{"formula": "Li3Au3HF5", "sg": "Cm", "xc": "GGA-PBEsol", "shear modulus (Hill average) [GPa]": 20.02, "Young's modulus (Hill average) [GPa]": 54.70, "highest zone-centre vibration of the computed cell [cm⁻¹]": 2230, "Poisson's ratio (Hill average)": 0.366, "longitudinal speed of sound in a polycrystal [km/s]": 3.375, "transverse speed of sound in a polycrystal [km/s]": 1.551}
{"formula": "LaAl₄AgS₈", "sg": "R3m, No. 160", "xc": "PET-OMat-S (machine-learned potential)", "shear modulus (Hill average) [GPa]": 31.48, "Young's modulus (Hill average) [GPa]": 81.55, "elastic constant C11 [GPa]": 125.9, "elastic constant C12 [GPa]": 42.41, "elastic constant C13 [GPa]": 35.34, "elastic constant C33 [GPa]": 120.5}
{"formula": "CuGaSnTe₄", "sg": "I-4, No. 82", "xc": "GGA-PBEsol", "shear modulus (Hill average) [GPa]": 18.41, "Young's modulus (Hill average) [GPa]": 46.11, "elastic constant C11 [GPa]": 47.82, "elastic constant C12 [GPa]": 23.91, "elastic constant C13 [GPa]": 22.13, "elastic constant C33 [GPa]": 47.56}
{"formula": "Ag2CaPbBr6", "sg": "R3", "xc": "LC-ωPBE+SOC", "shear modulus (Hill average) [GPa]": 6.11, "Young's modulus (Hill average) [GPa]": 17.15, "elastic constant C11 [GPa]": 37.20, "elastic constant C12 [GPa]": 25.19, "elastic constant C13 [GPa]": 25.78, "elastic constant C33 [GPa]": 36.65}
{"formula": "Ti₄Rh", "sg": "R-3m, No. 166", "xc": "MACE-MPA-0 (machine-learned potential)", "shear modulus (Hill average) [GPa]": 44.27, "Young's modulus (Hill average) [GPa]": 121.0, "elastic constant C11 [GPa]": 199.7, "elastic constant C12 [GPa]": 116.9, "elastic constant C13 [GPa]": 125.6, "elastic constant C33 [GPa]": 226.3}
{"formula": "PdNiAuSn", "sg": "I-4m2, No. 119", "xc": "SevenNet-0 (machine-learned potential)", "shear modulus (Hill average) [GPa]": 10.25, "Young's modulus (Hill average) [GPa]": 29.99, "elastic constant C11 [GPa]": 143.2, "elastic constant C12 [GPa]": 127.2, "elastic constant C13 [GPa]": 131.4, "elastic constant C33 [GPa]": 148.5}
{"formula": "V₂RhC", "sg": "R3m, No. 160", "xc": "PET-OMAD-S (machine-learned potential)", "shear modulus (Hill average) [GPa]": 106.5, "Young's modulus (Hill average) [GPa]": 279.2, "elastic constant C11 [GPa]": 407.6, "elastic constant C12 [GPa]": 142.4, "elastic constant C13 [GPa]": 169.1, "elastic constant C33 [GPa]": 435.2}
{"formula": "Ti₂TaSn", "sg": "Ama2, No. 40", "xc": "MACE-MPA-0 (machine-learned potential)", "shear modulus (Hill average) [GPa]": 45.54, "Young's modulus (Hill average) [GPa]": 122.3, "Poisson's ratio (Hill average)": 0.343, "longitudinal speed of sound in a polycrystal [km/s]": 4.584, "transverse speed of sound in a polycrystal [km/s]": 2.241, "elastic Debye temperature [K]": 285.4}